Al₂Cu (I4/mcm, #140), Mn_Cu-C_i pair, θ phase structure, 96-site supercell, 2.15 Å apart, sharing 2 host neighbours, C beside 4 Al by PBEsol on rescaled r²SCAN geometries (remark: not checked against measurements; the functionals find different magnetic states) -> binding energy (positive if they attract) 0.460 eV
Sc single atom + V_Se(top) in free-standing 1T-HfSe₂ monolayer by rev-vdW-DF2 on r²SCAN+rVV10 geometries (remark: the same calculation in r2SCAN+rVV10 missed its lab check; a site away from the opening is lower) -> binding energy (at its deepest site, against the free atom, positive if bound) 3.86 eV, energy relative to an adatom on the pristine sheet (at its deepest site) 0.29 eV
Mo (Im-3m, #229), Ni_Mo-O_i pair, 108-site supercell, 2.76 Å apart, sharing no host neighbours, O beside 5 Mo by DFT (r2SCAN) (remark: not checked against measurements; the interaction reaches far, so further shells and periodic images may matter) -> binding energy (positive if they attract) 0.500 eV
single Cs atom on free-standing ML 1T-TiS₂ with a top-bottom S vacancy pair at the shortest possible separation by RPBE on r²SCAN+rVV10 geometries (remark: the same calculation in r2SCAN+rVV10 missed its lab check; the empty opening is metastable) -> binding energy (at its deepest site, against the free atom, positive if bound) 2.69 eV, energy relative to the free atom (at the transition state for passing through) 0.67 eV, energy relative to an adatom on the pristine sheet (at its deepest site) 0.33 eV, energy relative to an adatom on the pristine sheet (at the transition state for passing through) 3.69 eV
Al (Fm-3m, #225), B-N interstitial pair, 108-site supercell, 4.38 Å apart, sharing no host neighbours, B beside 6 Al, N beside 4 Al by PBEsol on rescaled r²SCAN geometries (remark: not checked against measurements) -> binding energy (positive if they attract) -0.031 eV
Cu (Fm-3m, #225), pair of substitutional Ta and S atoms on the Cu sublattice, 108-site supercell, 4.56 Å apart, on lattice sites 4.37 Å apart, sharing 2 host neighbours by PBEsol on rescaled r²SCAN geometries (remark: the same calculation in r2SCAN missed its lab check on indium's pairs in Cu and Ag; the interaction reaches far, so further shells and periodic images may matter) -> binding energy (positive if they attract) 0.060 eV
single Zr atom on free-standing ML 1T-TiS₂ with a top-bottom S vacancy pair at the shortest possible separation by rev-vdW-DF2 on r²SCAN+rVV10 geometries (remark: the same calculation in r2SCAN+rVV10 missed its lab check; the empty opening is metastable; at its deepest site the atom has taken the place of one Ti, which it pushed off; a lower state that displaces an atom of the sheet isn't counted) -> binding energy (at its deepest site, against the free atom, positive if bound) 7.33 eV, energy relative to an adatom on the pristine sheet (at its deepest site) -0.43 eV
Rh (Fm-3m, #225), Ti_Rh-O_i pair, 108-site supercell, 1.87 Å apart, sharing no host neighbours, O beside 3 Rh by DFT (r2SCAN) (remark: not checked against measurements; the interaction reaches far, so further shells and periodic images may matter) -> binding energy (positive if they attract) 0.828 eV
Ru (P6₃/mmc, #194), C-H interstitial pair, 96-site supercell, 2.74 Å apart, sharing 2 host neighbours, C beside 6 Ru, H beside 6 Ru by DFT (r2SCAN) (remark: not checked against measurements) -> binding energy (positive if they attract) -0.060 eV
one Re atom on free-standing monolayer 1H-MoS2 with O in place of both S atoms of one column by r²SCAN+rVV10 (remark: this method missed its lab check) -> binding energy (at its deepest site, against the free atom, positive if bound) 3.52 eV, energy relative to the free atom (at the transition state for passing through) -0.19 eV, energy relative to bulk Re (at its deepest site) 4.44 eV, energy relative to bulk Re (at the transition state for passing through) 7.77 eV, energy relative to an adatom on the pristine sheet (at its deepest site) -1.83 eV, energy relative to an adatom on the pristine sheet (at the transition state for passing through) 1.50 eV
AlRu (Pm-3m, #221), Ti_Al-C_i pair, CsCl type structure, 108-site supercell, 4.52 Å apart, sharing 1 host neighbour, C beside 2 Al and 4 Ru by RPBE on rescaled r²SCAN geometries (remark: not checked against measurements) -> binding energy (positive if they attract) -0.023 eV
single Cs atom on freestanding h-BN monolayer with a 21.8° tilt grain boundary of pentagon-heptagon (5-7) pairs containing N-N bonds by HSE06+rVV10 on r²SCAN+rVV10 geometries (remark: the same calculation in r2SCAN+rVV10 missed its lab check) -> binding energy (at its deepest site, against the free atom, positive if bound) 0.13 eV, energy relative to the free atom (at the transition state for passing through) 9.85 eV, energy relative to an adatom on the pristine sheet (at its deepest site) 0.16 eV, energy relative to an adatom on the pristine sheet (at the transition state for passing through) 10.13 eV
NiSi (Pnma, #62), interstitial hydrogen paired with off-centre substitutional oxygen on the nickel site, MnP type structure, 96-site supercell, 2.32 Å apart, sharing no host neighbours, H beside 1 Ni and 1 Si, O beside 3 Si by RPBE on rescaled r²SCAN geometries (remark: not checked against measurements; may include binding to the vacancy beside O) -> binding energy (positive if they attract) 0.379 eV
one Ga atom on free-standing monolayer 1H-MoTe2 with one Te vacancy in the upper face by r²SCAN+rVV10 (remark: this method missed its lab check) -> binding energy (at its deepest site, against the free atom, positive if bound) 3.56 eV, energy relative to the free atom (at the transition state for passing through) -0.10 eV, energy relative to bulk Ga (at its deepest site) -0.53 eV, energy relative to bulk Ga (at the transition state for passing through) 2.93 eV, energy relative to an adatom on the pristine sheet (at its deepest site) -2.17 eV, energy relative to an adatom on the pristine sheet (at the transition state for passing through) 1.28 eV
Co (Fm-3m), Ti-C pair (Ti on Co's site and interstitial C), 108-site supercell, 3.05 Å apart, sharing 3 host neighbours, C beside 6 Co by PBEsol on rescaled r²SCAN geometries (remark: not checked against measurements) -> binding energy (positive if they attract) 0.121 eV
single Al atom on free-standing ML 1T-SnS₂ with a top-bottom S vacancy pair at the shortest possible separation by rev-vdW-DF2 on r²SCAN+rVV10 geometries (remark: the same calculation in r2SCAN+rVV10 missed its lab check; a lower state that displaces an atom of the sheet isn't counted) -> binding energy (at its deepest site, against the free atom, positive if bound) 3.28 eV
one Cl guest atom on free-standing monolayer h-BN containing a four-atom pore (one N site and its three neighbours) with 6 rim O substituents by r²SCAN+rVV10 (remark: barely checked against measurements; a site away from the opening is lower) -> binding energy (at its deepest site, against the free atom, positive if bound) 0.35 eV, energy relative to ½ Cl2 (at its deepest site) 0.94 eV, energy relative to an adatom on the pristine sheet (at its deepest site) 0.29 eV
Ir (Fm-3m, #225), pair of Mn atoms, each substituting for Ir,, 108-site supercell, 4.72 Å apart, on lattice sites 4.72 Å apart, sharing 2 host neighbours, antiparallel moments by PBEsol on rescaled r²SCAN geometries (remark: the same calculation in r2SCAN missed its lab check on indium's pairs in Cu and Ag) -> binding energy (positive if they attract) -0.017 eV
one S atom on freestanding h-BN monolayer with a 4-atom nanopore (one N and its 3 nearest neighbours missing) by r²SCAN+rVV10 (remark: barely checked against measurements) -> binding energy (at its deepest site, against the free atom, positive if bound) 6.76 eV
one Ga atom on a free-standing 1H-WS₂ monolayer with an S tetravacancy, two adjacent sites vacant in both the top and bottom faces by HSE06+rVV10 on r²SCAN+rVV10 geometries (remark: the same calculation in r2SCAN+rVV10 missed its lab check) -> binding energy (at its deepest site, against the free atom, positive if bound) 2.83 eV, energy relative to the free atom (at the transition state for passing through) -0.99 eV, energy relative to an adatom on the pristine sheet (at its deepest site) -1.82 eV, energy relative to an adatom on the pristine sheet (at the transition state for passing through) 0.01 eV
one Cd atom on defect-free freestanding single-layer 1T-SnS₂ by r²SCAN+rVV10 (remark: this method missed its lab check; may not be converged; a lower state that displaces an atom of the sheet isn't counted) -> binding energy (at its deepest site, against the free atom, positive if bound) 0.27 eV, energy relative to bulk Cd (at its deepest site) 1.06 eV
single Re atom on free-standing ML 1T-TiS₂ with a top-bottom S vacancy pair at the shortest possible separation by rev-vdW-DF2 on r²SCAN+rVV10 geometries (remark: the same calculation in r2SCAN+rVV10 missed its lab check; includes a lasting relaxation of the sheet; the empty opening is metastable; a lower state that displaces an atom of the sheet isn't counted) -> binding energy (at its deepest site, against the free atom, positive if bound) 5.69 eV, energy relative to an adatom on the pristine sheet (at its deepest site) -0.41 eV
one Re atom on a free-standing 1H-WS₂ sheet with an O impurity on one S site of the upper surface by RPBE on r²SCAN+rVV10 geometries (remark: the same calculation in r2SCAN+rVV10 missed its lab check; a lower state that displaces an atom of the sheet isn't counted) -> binding energy (at its deepest site, against the free atom, positive if bound) 1.53 eV, energy relative to an adatom on the pristine sheet (at its deepest site) -1.09 eV
one Cl atom on a free-standing graphene sheet with a 21.8° pentagon–heptagon tilt boundary by r²SCAN+rVV10 (remark: barely checked against measurements; a lower site may be missing) -> binding energy (at its deepest site, against the free atom, positive if bound) 0.95 eV, energy relative to ½ Cl2 (at its deepest site) 0.34 eV, energy relative to an adatom on the pristine sheet (at its deepest site) -0.06 eV